Simulation summary

DFT-LDA run on SrNi4Cu8 (I4/mmm) finished: density of states within about 0.4 eV of the Fermi level = 0.632 states/eV per atom